Task: estimate the r2SCAN linear response, mean field result for MnCoI4 [P222_1] (transition: Néel).
Answer: molecular-field Néel point from a linear-response calculation 208 K